4H-carborundum (No. 186), (N_C–H_i) defect complex, 4H polytype, charge +1, spin 1/2, on the quasi-cubic site of C, about Cs symmetry, nucleus: Si with 4 C at 1.88 to 1.90 Å, 3.94 Å from the atom with the most spin, mean of 2 alike
functional: r2SCAN on HSE06 geometries
remark: this charge is never the stable one; the isotropic part lacks core polarization
isotropic ²⁹Si hyperfine coupling a: -30.9 MHz
axial ²⁹Si hyperfine coupling b (A∥ = a + 2b): -4.41 MHz

elemental silicon (Si), (Ge_Si–C_i) defect complex, charge +1, spin 1/2, about Cs symmetry, nucleus: Si with 1 C at 1.77 Å and 2 Si at 2.29 Å, 1.77 Å from the atom with the most spin
functional: r2SCAN on HSE06 geometries
remark: sensitive to the k-mesh; rough, as it's sensitive to the k-mesh; the isotropic part lacks core polarization
isotropic ²⁹Si hyperfine coupling a: 30.5 MHz
axial ²⁹Si hyperfine coupling b (A∥ = a + 2b): 0.52 MHz

beta-Si3N4 (P63/m), vacancy of Si, charge -1, spin 1/2, about C1 symmetry, nucleus: Si with 4 N at 1.69 to 1.75 Å, 1.69 Å from the atom with the most spin
functional: PBEsol on HSE06 geometries
remark: the isotropic part lacks core polarization
isotropic ²⁹Si hyperfine coupling a: 20.0 MHz
axial ²⁹Si hyperfine coupling b (A∥ = a + 2b): -1.13 MHz

alpha-quartz silicon dioxide, (Ge_Si–H_i) defect complex, charge 0, spin 1/2, about C1 symmetry, nucleus: Si with 4 O at 1.60 to 1.61 Å, 3.21 Å from the atom with the most spin
functional: HSE06
remark: this charge is never the stable one; the isotropic part lacks core polarization
isotropic ²⁹Si hyperfine coupling a: -14.6 MHz
axial ²⁹Si hyperfine coupling b (A∥ = a + 2b): -1.66 MHz